Compound & Symmetry & Case & Functional & Net moment [μB per atom] \\
\hline
TlMnBr3 & Pm-3m, #221 & in the TlMnCl3 lattice & hybrid DFT (HSE06) & 0.00 \\
BaCuCrF6 & C2 & - & MS2 & 0.33 \\